At the PET-OMat-S+D3(BJ) (machine-learned potential) level, the (010) surface of B3AlP2As2 (Cm) (5.1 Å film) shows a surface energy of 1.29 J/m².
At the HSE06@PBE level, a (112̄0)-oriented surface of SnGe₂SeTe₂ (P3m1) (d_slab = 8.4 Å) shows a calculated smallest direct gap of 1.210 eV.
At the DFT (PBE) level, a (112̄0)-oriented surface of Mg₂AsI (R3m) (d_slab = 8.9 Å) shows a calculated band gap of 1.33 eV.
According to DFT (PBE), Al₂GaB₃P₆ (Cm) has a density of 2.928 g/cm³, a mean distance to the nearest neighbour of 2.087 Å, a lattice constant a of 6.130 Å, a lattice constant b of 10.62 Å, a lattice constant c of 6.300 Å and a β of the conventional cell of 108.9 °.
According to PET-MAD-S 1.6 (machine-learned potential), neutral antisite As on the P sublattice (AsP) in In₂GaPAs₂ (P3m1) (relative to the pure elements, supercell of 24 atoms) has a formation energy of -0.12 eV.
According to rSCAN, antifluorite Mg₂Ge has a calculated band gap of 0.39 eV. In experiments on Mg2Ge (Fm-3m), the band gap is 0.54 eV (antifluorite, 298 K, indirect).
At the DFT (PBE) level, a (100)-oriented surface of Si₅C (I4̄m2) (H-terminated 5.4 Å slab) shows an ionization energy of 4.15 eV.
At the PET-MAD-S 1.6 (machine-learned potential) level, TiNiGe (Pnma) shows a volume of 13.8 Å³ per atom.
At the r2SCAN+D3(BJ)-ATM level, a neutral Se vacancy (site 2 of 4) in WSSe (Pm) (24-atom cell, from the pure elements) (remark: doubtful: it includes the strain energy of another functional's geometry) shows a formation energy of 3.20 eV.
According to rev-vdW-DF2, a neutral Si interstitial in CrSiTe3 (R-3) (30-atom cell) (remark: doubtful: the moment doesn't fit the electron count, so bands are partly filled on this k-mesh) has a net spin moment of the cell of 17.75 μB and a largest spin moment on one atom of 3.036 μB.
According to DFT (PBE), a (010)-oriented surface of orthorhombic NiGe (Pnma) (d_slab = 5.2 Å) has a density of states within about 0.4 eV of the Fermi level of 0.571 states/eV per atom.
According to DFT (PBEsol), a (110)-oriented surface of cubic AlAs (d_slab = 14.1 Å) has an electron affinity of 4.52 eV. In the lab, AlAs (zincblende, F-43m) shows an electron affinity of 3.5 eV (298 K).
At the HSE06@PBE level, a (111)-oriented surface of diamond cubic Si (H-terminated 15.7 Å slab) shows an ionization energy of 5.06 eV.
At the DFT-LDA level, a (112̄0)-oriented surface of MgSnSSe (R3m) (d_slab = 7.8 Å) shows a calculated band gap of 1.21 eV.
At the DFT (PBE) level, a neutral Na-site vacancy (VNa) (next to 6 Cl) in Na₃Cl₂Br (P6̄m2) (cell size N_atoms = 24) (remark: doubtful: the moment doesn't fit the electron count, so bands are partly filled on this k-mesh) shows a calculated widest gap near the Fermi level of 4.459 eV and a calculated gap between filled and empty levels of 0.000 eV.
According to DFT (PBEsol), Hf₃ZrO₈ (Pmm2) has a lattice constant a of 3.561 Å, a lattice constant b of 7.121 Å and a lattice constant c of 5.142 Å.